Calculated properties

- Ta-Ni compound Ta3Ni (space group #223): optB88-vdW calculated energy gap 0.00 eV